At the r²SCAN+rVV10 level, the reaction O-SiCl3* + N2H4 → O-SiCl2(NHNH2)* + HCl (co-reactant's ligand exchange; following O-H* + SiCl4 → O-SiCl3* + HCl; the grafted Si is bonded to one O of the surface) on α-cristobalite SiO2(101) with 4.9 single silanols per nm² (1.63 nm² cell) (remark: this method missed its lab check on barriers; a lower path may exist) shows an activation barrier (from the adsorbed state) of 0.70 eV, a transition-state energy (relative to the separated reactants) of -0.32 eV, a reverse barrier (from the adsorbed products) of 0.13 eV and an overall barrier (largest rise from any state to a later one, desorption included) of 1.03 eV.
At the HSE06-D3(BJ)//r²SCAN+rVV10 level, the etch step (*Si)2SiCl2 + H(g) → (*Si)SiHCl2 + *Si• (H• breaking the Si-Si back bond; once the site has reacted with 1 Cl2) on Si(111) with one Cl on each top Si atom (1.15 nm² cell) (remark: this method missed its lab check on barriers; an adsorbed atom starts beneath the surface; includes the strain of a crowded layer; semilocal DFT tends to lower or remove radicals' barriers; the path was followed in a higher electronic state) shows an activation barrier (from the adsorbed state) of 0.20 eV, a transition-state energy (relative to the separated reactants) of 0.17 eV and an overall barrier (largest rise from any state to a later one) of 0.20 eV.
At the ωB97M-V//r²SCAN+rVV10 with a CCSD(T) cluster correction level, the reaction Ge-H* + AlCl3 → Ge-Cl* + AlHCl2 (ligand's swap with surface hydrogen) on H-covered Ge(100)-(2×1) at 1 ML (one H per dimer atom) (1.28 nm² cell) (remark: not checked against measurements) shows an activation barrier (from the adsorbed state) of 1.03 eV, a transition-state energy (relative to the separated reactants) of 0.15 eV, a reverse barrier (from the adsorbed products) of 0.48 eV and an overall barrier (largest rise from any state to a later one, desorption included) of 1.66 eV.